- OC(O)CFO* → CFO* + CO2* on Ir(100): r2SCAN+rVV10//rev-vdW-DF2 (remark: the same calculation in rev-vdW-DF2 missed its lab check) ETS − EIS, with the adsorbed reactant as initial state 0.58 eV
- the reaction Hf(NH2)F2* → Hf(NH)F2* + H* on Hf/N-terminated HfN(100): RPBE//rev-vdW-DF2 (remark: the barrier may be too low, as DFT didn't follow the whole path) ETS − EIS, with the adsorbed reactant as initial state 0.85 eV
- the reaction AlH(hfac)* → AlH* + hfac* on Cu(111), hfac: hexafluoroacetylacetonate: optB88-vdW//rev-vdW-DF2 (remark: the same calculation in rev-vdW-DF2 missed its lab check; a much lower path may exist) ETS − EIS, with the adsorbed reactant as initial state 2.52 eV
- reaction SiHCl3* → SiCl3* + H* on Si-terminated CoSi2(111) precovered with 3.6 CO per nm², slab cell with a surface area of 1.12 nm²: RPBE//rev-vdW-DF2 (remark: the reactant is unbound in this method, so this means little) ETS − EIS, with the adsorbed reactant as initial state 0.95 eV
- reaction Rh(MeCp)(chd)* → Rh(chd)* + (MeCp)* on Rh(111) precovered with 10.2 H per nm², 1.57 nm² cell, chd: 1,3-cyclohexadiene: rev-vdW-DF2 (remark: this method missed its lab check on clean surfaces' barriers; the path may rise further; only an estimate, as no saddle converged) ETS − EIS, with the adsorbed reactant as initial state 0.53 eV
- the reaction Ru(CO)5* → Ru(CO)4* + CO* on Ru(0001) precovered with 10.1 O per nm², 1.59 nm² cell: RPBE//rev-vdW-DF2 (remark: an adsorbed state may be short-lived) ETS − EIS, with the adsorbed reactant as initial state 0.09 eV
- reaction Ru(chd)(CO)3* → Ru(cyclo[CH2CHCHCHCHCH])(CO)3* + H* on Al-terminated RuAl(100) precovered with 16.1 H per nm², 1.61 nm² cell, chd: 1,3-cyclohexadiene: rev-vdW-DF2 (remark: this method missed its lab check on clean surfaces' barriers) ETS − EIS, with the adsorbed reactant as initial state 1.21 eV
- bond-breaking step SiICH3* → CH3* + SiI* on C54-TiSi2(131) (a < b < c) terminated in Si/Ti: optB88-vdW//rev-vdW-DF2 (remark: the same calculation in rev-vdW-DF2 missed its lab check) ETS − EIS, with the adsorbed reactant as initial state 1.40 eV
- Cl loss from adsorbed AlCl3 to give AlCl2* and Cl* on the Al/Ni termination of NiAl(110) after preadsorption of 8.5 CO/nm², slab cell with a surface area of 0.94 nm²: rev-vdW-DF2 (remark: this method missed its lab check on clean surfaces' barriers; the barrier may be too high, as the path starts above the reactants' lowest state; the saddle has no imaginary mode on a rigid slab) ETS − EIS, with the adsorbed reactant as initial state 0.45 eV
- surface reaction SiH2Cl2* → SiHCl2* + H* on CsCl-type RuSi (110), Ru/Si-terminated, carrying 7.2 Cl per nm² beforehand, slab cell with a surface area of 0.97 nm²: rev-vdW-DF2 (remark: this method missed its lab check on clean surfaces' barriers; the layer rearranges into a higher form than its reference, and a lower one may exist; the surface itself rearranges) ETS − EIS, with the adsorbed reactant as initial state 0.36 eV
- reaction MoCp(CO)2(NO)* → Mo(CO)2(NO)* + (Cp)* on Mo(321) precovered with 6.6 CO per nm², slab cell with a surface area of 1.67 nm²: rev-vdW-DF2 (remark: this method missed its lab check on clean surfaces' barriers; the layer rearranges into a higher form than its reference, and a lower one may exist; only an estimate, as no saddle converged) ETS − EIS, with the adsorbed reactant as initial state 3.66 eV, transition-state energy relative to the gas-phase reactant -1.33 eV
- decomposition of adsorbed SiH2I2 to adsorbed SiHI2 and adsorbed H on silicon-terminated TaSi2(10-12) with 11.8 preadsorbed silicon atoms per square nanometer, slab cell with a surface area of 1.53 nm²: r2SCAN+rVV10//rev-vdW-DF2 (remark: the same calculation in rev-vdW-DF2 missed its lab check on clean surfaces' barriers) ETS − EIS, with the adsorbed reactant as initial state 0.42 eV, reverse barrier height, Eb,rev, from products at infinite separation on the surface 1.74 eV, transition-state energy relative to the gas-phase reactant -0.25 eV
- reaction AlH(CH3)2* → AlH(CH3)* + CH3* on Al/Cu-terminated θ-CuAl2(101): rev-vdW-DF2 (remark: this method missed its lab check; it probably has a faster way to split) ETS − EIS, with the adsorbed reactant as initial state 0.25 eV, transition-state energy relative to the gas-phase reactant -1.11 eV
- elementary step AlHF2* + * → AlHF* + F* on Ni2Al3(10-11) with Al termination: r2SCAN+rVV10//rev-vdW-DF2 (remark: the same calculation in rev-vdW-DF2 missed its lab check) ETS − EIS, with the adsorbed reactant as initial state 0.64 eV, transition-state energy relative to the gas-phase reactant -1.96 eV
- the reaction Mo(HBr)NBr2* → MoNBr2* + HBr* on Mo/N-terminated β-Mo2N(001): RPBE//rev-vdW-DF2 (remark: a bond is so stretched that an adsorbate may be little more than its pieces; the saddle has no imaginary mode on a rigid slab) ETS − EIS, with the adsorbed reactant as initial state 0.02 eV
- the reaction AlH3I* → AlH2I* + H* on Al/Cu-terminated η2-CuAl(001) (axes b < c < a): optB88-vdW//rev-vdW-DF2 (remark: the same calculation in rev-vdW-DF2 missed its lab check) ETS − EIS, with the adsorbed reactant as initial state 0.73 eV